crystal	symmetry	system	functional	result
strontium copper arsenide (SrCu4As2)	R-3m	(10-17) facet	r²SCAN	work function 4.06 eV
PtCa2GeP4	P2	-	the learned potential PET-MAD, at its own relaxed structure and not DFT's	equilibrium volume predicted by a machine-learned interatomic potential 19.92 Å^3/atom; MLFF-predicted E_form after MLFF relaxation -0.653 eV atom⁻¹; ΔE_MLIP vs. competing phases (all phases MLIP-relaxed) 300 meV per atom
MgZn3Se4	P-43m	-	HSE06	calculated E_g^dir 2.64 eV
Li4Cu9AlAs2Cl2	P4mm	-	r²SCAN	magnetization M 0.00 μB per atom
nickel iron selenide (NiFe2Se3)	P-1	-	PBEsol+DMFT at 600 K with a fixed double counting	magnetic-ion character at the poorer band edge in DMFT, set to 0 if gapless or if a wide band determines the gap 0.00 %
CdK4Rb2P2Te	R-3m	-	HSE06 under pressure (with r²SCAN's cells and pressures)	volume deformation potential a_V of the smallest direct HSE06 gap -2.79 eV
Ti2SiC(10-10)	P63/mmc	-	r²SCAN	surface energy 1.93 J m-2
magnesium tin vanadium oxide (MgSn2VO6)	R-3	-	G0W0 from HSE06	minimum spin-conserving direct band gap (HSE06+G0W0) 1.65 eV; exchange splitting of the conduction band minimum from G0W0 on top of HSE06 0.00 eV; G0W0 quasiparticle band gap with an HSE06 starting point 1.65 eV; splitting between majority- and minority-spin valence band edges in HSE06-based G0W0 0.00 eV
intermetallic TaRhCu(110)	Cmcm	-	r²SCAN	work function 3.82 eV
Cu3WO6	R-3	-	r²SCAN+U	formation energy from the elements -1.27 eV atom⁻¹
intermetallic Cr6CoGa3	P4/mmm	double counting: fixed, bands: pbesol, kelvin: 600	PBEsol+DMFT at 600 K with a fixed double counting, paramagnetic	energy gap from paramagnetic DMFT 0.0 eV; mass enhancement m*/m from DFT+DMFT 2.40; linear specific-heat coefficient γ (DMFT, per f.u.) 91.5 mJ/(mol K²); largest long-lived local moment of the paramagnet along a single axis from dynamical mean-field theory 1.35 μB; maximum instantaneous local moment along a single axis (DMFT) 2.46 μB
copper osmium oxide (Cu3Os4O12)	C2/m	-	r²SCAN+U	bulk modulus B_0 101 GPa
strontium copper gallium phosphide (SrCuGaP2)	P21/c	-	r²SCAN	mean atomic volume 19.2 Å^3/atom
Ti2O6Te	P21	-	r²SCAN+rVV10	magnetization M 0.00 μB per atom
yttrium hafnium silicide (Y3Hf5Si5)	P4/mbm	-	r²SCAN	calculated density 8.10 g cm⁻³; crystal binding energy relative to isolated atoms 5.97 eV atom⁻¹; N(E_F) 0.551 per eV per atom
yttrium gallium nitride (YGa3N4)	Pmn21	-	r²SCAN	calculated density 6.14 g cm⁻³; E_compound − E_competing phases 188 meV per atom; crystal binding energy relative to isolated atoms 4.77 eV atom⁻¹